Ta2TcFe in Fm-3m
functional: DFT-PBE
total magnetic moment per atom: 0.00 μB/atom

CsMo₃Te₆ in P-1
functional: DFT-r2SCAN
total magnetic moment per atom: 0.00 μB/atom